First-principles data

[HSE06] ZrRhAl5 (P4/mmm, No. 123), (100)-plane biaxial strain: -2.4%: average DOS within approximately ±0.2 eV of the Fermi level = 0.232 states/eV per atom
[GGA-PBEsol] Hf5AlRh4 (P4/mmm, No. 123), at 3 gigapascals: average DOS within approximately ±0.2 eV of the Fermi level = 0.781 states/eV per atom
[GGA-PBEsol] Ba3Pd2Cd2 (Immm), on the lattice of Ba3Pd2Zn2: average DOS within approximately ±0.2 eV of the Fermi level = 0.519 states/eV per atom
[r2SCAN+SOC] PdPt3In4 (Im-3m, No. 229), +0.75% uniaxial strain parallel to [110]: average DOS within approximately ±0.2 eV of the Fermi level = 0.323 states/eV per atom
[r²SCAN] Ti2RuSi2 (P4/mbm, No. 127), -0.8% uniaxial strain parallel to [100]: average DOS within approximately ±0.2 eV of the Fermi level = 0.538 states/eV per atom, strain energy per atom = 0.731 meV per atom, uniaxial normal stress (compression negative) = -1.995 GPa
[r²SCAN] Cu6Si (P4/mmm, No. 123): average DOS within approximately ±0.2 eV of the Fermi level = 0.277 states/eV per atom, elastic tensor component C11 = 231.8 GPa, elastic tensor component C12 = 45.73 GPa, elastic tensor component C13 = 149.8 GPa, elastic tensor component C33 = 161.5 GPa, elastic tensor component C44 = 61.83 GPa
[r2SCAN+rVV10] Ti8Ni (I4/mmm): average DOS within approximately ±0.2 eV of the Fermi level = 1.637 states/eV per atom
[SCAN+rVV10] La2CuAu3Sn4 (P-4m2, No. 115): average DOS within approximately ±0.2 eV of the Fermi level = 0.366 states/eV per atom
[HSE06] Co2PtNi2Al5 (P4mm): average DOS within approximately ±0.2 eV of the Fermi level = 0.236 states/eV per atom
[r²SCAN] Ag7Ni3 (C2/m, No. 12): average DOS within approximately ±0.2 eV of the Fermi level = 0.630 states/eV per atom
[rVV10] Ni2Se3 (R-3m, No. 166), fixed Pd2Se3 cell: average DOS within approximately ±0.2 eV of the Fermi level = 0.763 states/eV per atom
[TM] RuRhCo (P3m1, No. 156): average DOS within approximately ±0.2 eV of the Fermi level = 0.985 states/eV per atom, degree of spin polarisation around EF = -9.87 %, largest local magnetic moment (spin contribution) = 1.881 μ_B
[PBEsol+SOC] Co3Mo2Al (P4/mmm, No. 123): average DOS within approximately ±0.2 eV of the Fermi level = 0.505 states/eV per atom
[GGA-PBEsol] MgTaCoAu (P4mm, No. 99), fixed MgTaPtAu cell: average DOS within approximately ±0.2 eV of the Fermi level = 0.765 states/eV per atom, Fermi-surface average of vF = 3.178 10⁵ m/s
[r²SCAN] Zr2WGe6 (C222, No. 21): average DOS within approximately ±0.2 eV of the Fermi level = 0.245 states/eV per atom, isotropic shear modulus μ (Hill approximation) = 104.3 GPa, Hill Young's modulus EH = 250.3 GPa, Poisson's ratio νH in the Hill approximation = 0.200, longitudinal wave speed cL in a polycrystal = 5.641 km s⁻¹, aggregate shear-wave velocity VS = 3.456 km s⁻¹
[vdW-DF-C09] NbRu8 (I4/mmm): average DOS within approximately ±0.2 eV of the Fermi level = 1.106 states/eV per atom
[HSE06] In3AlNSb3 (P3m1, No. 156), fixed In3AlNAs3 cell: average DOS within approximately ±0.2 eV of the Fermi level = 0.098 states/eV per atom
[r²SCAN] Pt3Al (Pm-3m): average DOS within approximately ±0.2 eV of the Fermi level = 0.652 states/eV per atom, Fermi-surface average of vF = 3.997 10⁵ m/s
[MS-PBEl] YZn2Ga2 (I4/mmm): average DOS within approximately ±0.2 eV of the Fermi level = 0.233 states/eV per atom
[OFR2] BeSrCaFeO6 (F-43m): average DOS within approximately ±0.2 eV of the Fermi level = 0.315 states/eV per atom, degree of spin polarisation around EF = -99.38 %, largest local magnetic moment (spin contribution) = 2.198 μ_B
[HSE06] MnFeZn4 (Immm, No. 71), [100], [001] shear strain component = +1.12%: average DOS within approximately ±0.2 eV of the Fermi level = 0.223 states/eV per atom, degree of spin polarisation around EF = -28.51 %, largest local magnetic moment (spin contribution) = 4.026 μ_B
[PBEsol+SOC] Ag4Ge (P4/nbm, No. 125) (remark: doubtful): average DOS within approximately ±0.2 eV of the Fermi level = 0.310 states/eV per atom
[LDA] Cs2NaVI6 (P-3m1, No. 164): average DOS within approximately ±0.2 eV of the Fermi level = 0.734 states/eV per atom, degree of spin polarisation around EF = 100 %, largest local magnetic moment (spin contribution) = 1.875 μ_B
[PBEsol+SOC] UNi2P2 (I4/mmm), +2.25% uniaxial strain along [110]: average DOS within approximately ±0.2 eV of the Fermi level = 1.337 states/eV per atom, largest local magnetic moment (spin contribution) = 1.250 μ_B, largest magnitude of the atomic orbital moment μL = 1.519 μ_B
[r²SCAN] Fe3GeO4 (I-42m) (remark: not the ground state): average DOS within approximately ±0.2 eV of the Fermi level = 0.358 states/eV per atom, degree of spin polarisation around EF = -100 %, largest local magnetic moment (spin contribution) = 3.609 μ_B
[r²SCAN] TiTa2Mo5 (I4/mmm, No. 139), +0.8% uniaxial strain parallel to [110]: average DOS within approximately ±0.2 eV of the Fermi level = 0.771 states/eV per atom, strain energy per atom = 0.407 meV per atom, uniaxial normal stress (compression negative) = 1.279 GPa
[GGA-PBEsol] Ba2RuCoO6 (C2/m), on the lattice of Sr2RuCoO6: average DOS within approximately ±0.2 eV of the Fermi level = 0.790 states/eV per atom, degree of spin polarisation around EF = 34.02 %, largest local magnetic moment (spin contribution) = 1.400 μ_B
[MS-PBEl] BaAl2SnO6 (P4/mmm, No. 123): average DOS within approximately ±0.2 eV of the Fermi level = 0.180 states/eV per atom
[r2SCAN+D4] La3Mg4Lu (P4/mmm, No. 123), +2.25% equibiaxial strain in (001), other strain components zero: average DOS within approximately ±0.2 eV of the Fermi level = 1.131 states/eV per atom, strain energy per atom = 7.586 meV per atom, mean in-plane stress σ∥ (positive = tensile) = 1.648 GPa
[HSE06] WVTe4 (Cm, No. 8): average DOS within approximately ±0.2 eV of the Fermi level = 0.310 states/eV per atom
[HSE06] InPbSb (R3m, No. 160), fixed InSnSb cell: average DOS within approximately ±0.2 eV of the Fermi level = 0.349 states/eV per atom
[rMS-RPBEl] Ir5CuAl4 (P4/mmm, No. 123), -1.5% equibiaxial strain in (001), other strain components zero: average DOS within approximately ±0.2 eV of the Fermi level = 0.282 states/eV per atom